First-principles data

formula; case; functional; remark; result
α-cristobalite SiO2(101) slab bearing 4.9 single silanols (≡Si-OH) per square nanometer of surface; "band of the bend of NH bonded to Hf and N (the lower in wavenumber of 2 such; one mode per cell) at the reacting site after the step O-HfCl3* + Me2NNH2 → O-HfCl2(NHNMe2)* + HCl (earlier: HfCl4 binds at O-H and loses Cl as HCl), simulation cell of 1.6 nm²"; r²SCAN+rVV10; "such values missed their lab check in r2SCAN+rVV10; the product may have lower forms; less sure, as it couples to atoms that were held"; "harmonic wavenumber 346 cm-1; harmonic wavenumber with D in place of H 253 cm-1"
clean (100) face of silicon with p(2×2)-ordered buckled dimers; "band of the C-C stretch of CH bonded to two C and Hf (mixed with the bend of CH bonded to two C and Hf; the higher in wavenumber of 2 such; 2 modes per cell) at the reacting site after the step HfCp(NMe2)3 → Hf(C5H5)(NMe2)2* + NMe2*, simulation cell of 1.2 nm²"; PBEsol; the product may have lower forms; harmonic wavenumber (intensity-weighted mean) 1372 cm-1
amorphous Si3N4 with 4.3 NH2 and 4.3 NH per nm²; "band of the bend of NH bonded to two Si (mixed with the rock of CH3 bonded to N; antisymmetric Si-N stretch of NH bonded to two Si; one mode per cell) at the reacting site after the step N-H* + Hf(NMe2)4 → N-Hf(NMe2)3* + HNMe2, 1.2 nm² cell"; PBEsol; "such values missed their lab check in r2SCAN+rVV10; one small patch, and a learned potential made the glass; the product may have lower forms"; harmonic wavenumber 1048 cm-1